Simulation summary

| formula | symmetry | functional | formation energy per atom [eV/atom] |
|---|---|---|---|
| hexagonal TiNbVB6 | P-6m2 | r²SCAN | -0.88 |
| rhombohedral Au4Be3 | R-3m | r²SCAN | -0.10 |